Computed values

LAK on r2SCAN geometries gives the 96 O atoms in reduced-density amorphous InGaZnO4 (ρ = 5.53 g cm⁻³) (pristine, quenched model 7) (remark: such values missed their lab check; a learned potential made the glass) an all-site mean magnitude of C_Q (e²qQ/h) for ¹⁷O of 3.54 MHz, an average absolute nuclear quadrupole coupling constant (C_Q) of ¹⁷O for the 53 sites with 3-fold metal coordination of 4.43 MHz and an average absolute nuclear quadrupole coupling constant (C_Q) of ¹⁷O for the 42 sites with 4-fold metal coordination of 2.39 MHz.